{"compound": "Sr2PbV2O8", "space_group": "R3m", "method": "r²SCAN", "mean Bader basin volume V_Bader of Sr [Å3]": 16.7, "mean Bader basin volume V_Bader of Pb [Å3]": 19.5, "mean Bader basin volume V_Bader of V [Å3]": 7.3, "mean Bader basin volume V_Bader of O [Å3]": 14.7}